Simulation summary

When PdBaSi$_2$ (space group R-3m, rhombohedral) is calculated with SOGGA11, the density of states within about 0.2 eV of the Fermi energy is 0.373 states/eV per atom, the mean Fermi velocity ⟨v$_F$⟩ is 5.653 10⁵ m/s, the Drude ħω_p (rms average over x, y and z) is 4.052 eV, the in-plane Drude plasma frequency is 4.591 eV, the c-axis unscreened plasma energy is 2.665 eV and the (ρλ)_avg over directions is 19.96 10⁻¹⁶ Ω m².

When V3Al (space group Pm-3n) (+0.75% uniaxial strain along [110]) is calculated with r²SCAN, the density of states within about 0.2 eV of the Fermi energy is 1.482 states/eV per atom, the largest atomic spin magnetic moment is 0.000 μ_B, the total energy per atom referenced to zero strain is 6.052 meV/atom and the uniaxial tensile stress (negative in compression) is -0.425 GPa.

We ran r²SCAN+SOC on ZrWC$_2$ (space group R-3m, rhombohedral) and found that its density of states within about 0.2 eV of the Fermi energy is 0.275 states/eV per atom and its mean Fermi velocity ⟨v$_F$⟩ is 6.103 10⁵ m/s.

When YLaMg$_4$ (space group F-43m, cubic) is calculated with r²SCAN, the density of states within about 0.2 eV of the Fermi energy is 0.899 states/eV per atom, the Drude ħω_p (rms average over x, y and z) is 3.347 eV and the (ρλ)_avg over directions is 15.04 10⁻¹⁶ Ω m².

We ran HSE on Cu$_3$AsTe$_2$Se$_2$ (space group C2, monoclinic) and found that its density of states within about 0.2 eV of the Fermi energy is 0.098 states/eV per atom.

When CdAg$_2$GeS$_2$Te$_2$ (space group Fmm2, orthorhombic) is calculated with PBEsol+D3(BJ), the density of states within about 0.2 eV of the Fermi energy is 0.076 states/eV per atom.

We ran rev-vdW-DF2 on Zr$_3$Y (space group Pmm2, orthorhombic) (remark: doubtful: the average over energy may be far from the value at the Fermi level itself, and can even change the other way) and found that its density of states within about 0.2 eV of the Fermi energy is 0.946 states/eV per atom and its mean Fermi velocity ⟨v$_F$⟩ is 2.603 10⁵ m/s.

When TiNbCN (space group R-3m) is calculated with r²SCAN, the density of states within about 0.2 eV of the Fermi energy is 0.337 states/eV per atom.

When Sc2TiN2 (space group Immm) (on the lattice of Sc2ZrN2) is calculated with HSE, the density of states within about 0.2 eV of the Fermi energy is 0.461 states/eV per atom.

We ran HSE on InPdRuAl (space group F-43m, cubic) and found that its density of states within about 0.2 eV of the Fermi energy is 0.306 states/eV per atom, its mean Fermi velocity ⟨v$_F$⟩ is 6.167 10⁵ m/s, its G$_H$ is 57.95 GPa, its E$_{VRH}$ is 156.9 GPa, its elastic constant C$_{11}$ is 230.0 GPa and its elastic constant C$_{12}$ is 152.9 GPa.

When Al$_4$AgRhY$_2$ (space group Amm2, orthorhombic) is calculated with AM05, the density of states within about 0.2 eV of the Fermi energy is 0.537 states/eV per atom.

When CaIrSn (space group P4/nmm) is calculated with v2-sregTM, the density of states within about 0.2 eV of the Fermi energy is 0.482 states/eV per atom.

We ran HSE on Cd$_2$Ru (space group P4/mmm, tetragonal) (in the unit cell of RuIn$_2$) (remark: doubtful: the cells may be in different spin or electronic states, so their differences needn't come from the stated change) and found that its density of states within about 0.2 eV of the Fermi energy is 0.558 states/eV per atom and its mean Fermi velocity ⟨v$_F$⟩ is 3.607 10⁵ m/s.

When Pt$_3$Ti$_2$Mg (space group P4/mmm, tetragonal) is calculated with r²SCAN, the density of states within about 0.2 eV of the Fermi energy is 0.792 states/eV per atom.

We ran rMS-RPBEl on Ti$_2$S$_2$SeTe (space group P3m1, trigonal) and found that its density of states within about 0.2 eV of the Fermi energy is 0.318 states/eV per atom.

When ZnCu$_2$Hf$_3$ (space group P4/mmm, tetragonal) is calculated with LAK, the density of states within about 0.2 eV of the Fermi energy is 0.482 states/eV per atom, the DOS spin polarization near E$_F$ is -29.65 % and the largest atomic spin magnetic moment is 0.514 μ_B.

When ScAgZnAl (space group F-43m) is calculated with SCAN, the density of states within about 0.2 eV of the Fermi energy is 0.279 states/eV per atom and the mean Fermi velocity ⟨v$_F$⟩ is 8.638 10⁵ m/s.

We ran HLE17 on SiWO5 (space group Amm2) and found that its density of states within about 0.2 eV of the Fermi energy is 0.186 states/eV per atom.

When InZnScLu (space group I4/mmm, tetragonal) (-1.5% (110) biaxial strain) is calculated with HSE, the density of states within about 0.2 eV of the Fermi energy is 0.504 states/eV per atom, the total energy per atom referenced to zero strain is 2.036 meV/atom and the average of the two in-plane principal stresses (tension taken as positive) is -1.156 GPa.

When NbCo$_2$Si$_2$ (space group I4/mmm, tetragonal) is calculated with mBEEF, the density of states within about 0.2 eV of the Fermi energy is 0.419 states/eV per atom.

When Ni$_2$RuMgC (space group P4/mmm, tetragonal) is calculated with OFR2, the density of states within about 0.2 eV of the Fermi energy is 0.299 states/eV per atom.

When Cu$_2$Pt$_5$Pd (space group I4/mmm, tetragonal) is calculated with PBEsol+SOC, the density of states within about 0.2 eV of the Fermi energy is 0.950 states/eV per atom.

We ran HSEsol on Al$_4$CdRu$_3$ (space group Pmmm, orthorhombic) and found that its density of states within about 0.2 eV of the Fermi energy is 0.241 states/eV per atom.

We ran GGA-PBEsol on CaScSb (space group P4/nmm) and found that its density of states within about 0.2 eV of the Fermi energy is 1.110 states/eV per atom, its G$_H$ is 32.18 GPa, its E$_{VRH}$ is 80.08 GPa, its elastic constant C$_{11}$ is 88.56 GPa, its elastic constant C$_{12}$ is 31.80 GPa and its elastic constant C$_{13}$ is 32.29 GPa.

When MgSrCu2 (space group P63/mmc) is calculated with optB88-vdW, the density of states within about 0.2 eV of the Fermi energy is 0.458 states/eV per atom.

When AlNiAgTi (space group F-43m, cubic) (in the unit cell of TiRhNiAl) is calculated with BEEF-vdW, the density of states within about 0.2 eV of the Fermi energy is 0.527 states/eV per atom, the mean Fermi velocity ⟨v$_F$⟩ is 3.225 10⁵ m/s, the largest atomic spin magnetic moment is 0.000 μ_B, the Drude ħω_p (rms average over x, y and z) is 3.289 eV and the (ρλ)_avg over directions is 15.86 10⁻¹⁶ Ω m².

We ran LDA (VWN) on YAu2Ge2 (space group I4/mmm) and found that its density of states within about 0.2 eV of the Fermi energy is 0.265 states/eV per atom.

When Al$_4$NAs$_3$ (space group Amm2, orthorhombic) ((010) in-plane biaxial strain of +3%, no out-of-plane cell relaxation) is calculated with vdW-DF-cx (remark: doubtful: the average over energy may be far from the value at the Fermi level itself, and can even change the other way), the density of states within about 0.2 eV of the Fermi energy is 0.122 states/eV per atom.

We ran GGA-PBEsol on Sn$_2$Rh$_3$Ca (space group P6mm, hexagonal) (remark: doubtful) and found that its density of states within about 0.2 eV of the Fermi energy is 0.500 states/eV per atom.

We ran HISS on SnNi$_6$Ta (space group P4/mmm, tetragonal) (+2% (110) biaxial strain) and found that its density of states within about 0.2 eV of the Fermi energy is 0.414 states/eV per atom, its total energy per atom referenced to zero strain is 11.78 meV/atom and its average of the two in-plane principal stresses (tension taken as positive) is 7.458 GPa.

We ran WC on InRu$_2$W (space group P4/mmm, tetragonal) and found that its density of states within about 0.2 eV of the Fermi energy is 0.829 states/eV per atom and its mean Fermi velocity ⟨v$_F$⟩ is 4.479 10⁵ m/s.

When GaV$_2$C MAX phase is calculated with r²SCAN, the density of states within about 0.2 eV of the Fermi energy is 0.564 states/eV per atom and the relative total energy (R3m phase taken as zero) is -14.38 meV/atom.